{"formula": "Mg₅Sr", "sg": "No. 191", "xc": "r2SCAN", "density of states within about 0.2 eV of the Fermi level [states/eV per atom]": 0.540}
{"formula": "Ba₂InMg₃", "sg": "No. 166", "xc": "r2SCAN", "density of states within about 0.2 eV of the Fermi level [states/eV per atom]": 0.806}
{"formula": "NbCo2Zn", "sg": "Fm-3m", "case": "+2.4% biaxial strain in the (001) plane", "xc": "optB88-vdW", "density of states within about 0.2 eV of the Fermi level [states/eV per atom]": 0.774, "mean Fermi velocity [10⁵ m/s]": 2.219, "spin polarisation near the Fermi level [%]": 25.53, "largest spin moment on one atom [μB]": 0.422}
{"formula": "TaIr5", "sg": "Cmmm", "case": "+1.5% biaxial strain in the (001) plane", "xc": "r²SCAN+rVV10+SOC", "density of states within about 0.2 eV of the Fermi level [states/eV per atom]": 0.578, "energy relative to the unstrained cell [meV/atom]": 12.08, "mean in-plane stress, positive in tension [GPa]": 8.743}
{"formula": "C₂GePb₅", "sg": "No. 160", "xc": "HSE06", "density of states within about 0.2 eV of the Fermi level [states/eV per atom]": 0.245}
{"formula": "TaMo3", "sg": "Fm-3m", "xc": "r²SCAN+rVV10", "density of states within about 0.2 eV of the Fermi level [states/eV per atom]": 0.466, "mean Fermi velocity [10⁵ m/s]": 7.255}
{"formula": "NbNiPt", "sg": "No. 15", "case": "+4.5% biaxial strain in the (001) plane", "xc": "v2-sregTM", "density of states within about 0.2 eV of the Fermi level [states/eV per atom]": 0.727}
{"formula": "Au2SnInSb", "sg": "P3m1", "xc": "r2SCAN", "density of states within about 0.2 eV of the Fermi level [states/eV per atom]": 0.434, "Drude plasma energy (mean over directions) [eV]": 7.549, "Drude plasma energy (in the basal plane) [eV]": 7.515, "Drude plasma energy (along c) [eV]": 7.616, "resistivity times mean free path, ρλ (mean over directions) [10⁻¹⁶ Ω m²]": 10.00, "resistivity times mean free path, ρλ (in the basal plane) [10⁻¹⁶ Ω m²]": 10.24}